First-principles data

amorphous In-Zn-O with In:Zn = 2:1, In atom (bonded to 6 O; 3.46 Å from the defect) at an O vacancy (charge +2; the missing O was bonded to 3 In; nearest metals In at 2.4 Å, In at 2.5 Å, Zn at 2.8 Å, In at 3.2 Å and In at 3.4 Å) by r2SCAN (remark: not checked against measurements; a learned potential made the glass; without the cell's charged background, about 0.2 eV higher per unit of positive charge; with the core hole its sign may differ) => initial-state In 1s core-level binding energy shift relative to the In average in the defect-free film 0.24 eV, In 1s BE shift (initial state only, same atom, defective minus pristine) 0.09 eV
amorphous In-Ga-Zn oxide (In:Ga:Zn = 10:1:1), In atom (bonded to 5 O; 3.46 Å from the defect) at an O vacancy with one H 2.5 Å away (charge -1; as H on metal; the missing O was bonded to 2 In and 1 Ga; the metals nearest to the vacant site are In at 1.4 Å, Ga at 1.6 Å, In at 2.2 Å, In at 3.2 Å and In at 3.5 Å) by r2SCAN (remark: not checked against measurements; a learned potential made the glass; metals trap two of the electrons, and in HSE06 such forms are almost never as stable as charge +1; without the cell's charged background, about 0.2 eV higher per unit of positive charge; with the core hole its sign may differ) => initial-state In 1s core-level binding energy shift relative to the In average in the defect-free film 0.11 eV, In 1s BE shift (initial state only, same atom, defective minus pristine) 0.05 eV